First-principles data

Task: estimate the r²SCAN result for La2Te4O11 in C2/c (evaluated at temperature T = 600 K).
Answer: median heat-carrier speed in the least thermally conductive direction 1.3 km s⁻¹ and median τ of heat-carrying phonons along the direction of lowest κ 4.4 ps